Simulation summary

With DFT (r2SCAN), we obtain for the CoNi$_{2}$KO$_{4}$ (021) surface (Cmmm, orthorhombic) a H$_{2}$ adsorption energy ΔE$_{ads}$ in the molecular state from r2SCAN of -0.08 eV.
With DFT (r2SCAN), we obtain for the Ga$_{4}$CuCo$_{3}$ (110) surface (Im$\bar{3}$m, cubic) a H$_{2}$ adsorption energy ΔE$_{ads}$ in the molecular state from r2SCAN of -0.35 eV.